DFT results

VMnMgP2O8F2 in P-1
functional: DFT-PBEsol
largest on-site spin moment: 3.830 Bohr magnetons

Sc3Sb2S in P-3m1, (11-20) surface, 3.9 Å film
functional: DFT (LDA)
DOS near E_F (about ±0.2 eV): 0.525 states/eV per atom

BiSF, O substituting for S in a sheet, 25% O
functional: HSEsol
remark: doubtful
EA: 5.10 eV

AlGaNAs in P222_1
functional: HSEsol
DOS near E_F (about ±0.4 eV): 0.117 states/eV per atom

GeGa4Se7 in Pc, neutral Ga vacancy (V_Ga) (site 1 of 4), 48 atoms per supercell
functional: DFT (LDA)
remark: doubtful
total spin moment per cell: 0.481 Bohr magnetons
largest on-site spin moment: 0.211 Bohr magnetons

Cu2AuPt9 in P4/mmm, neutral Pt vacancy (V_Pt) (site 1 of 4), 48-atom supercell, elemental reference states
functional: PET-OMat-S (machine-learned potential)
E_form: 0.68 eV

Bi3Hg4Ba4K4Sb in P-43m
functional: DFT-PBEsol
bulk modulus K: 25 GPa

Hg3Zn2Te5 in I-4m2, (100) surface, 4.5 Å film
functional: DFT-HSE06
average distance from each atom to its closest neighbor: 2.659 angstrom
slab thickness d between the centres of the outermost atoms: 2.836 angstrom
shortest nearest-neighbor distance: 2.580 angstrom